Simulation summary

Calculations on wurtzite AlN with In on 8.33% of the cation sites ((0001) film at -2% biaxial strain, one quasi-random Al44In4N48 cell, single domain) with DFT-r2SCAN (remark: the same calculation in r2SCAN+rVV10 missed its lab check) yield an effective d33 of a film clamped by its substrate, along the film normal of 2.51 pm/V.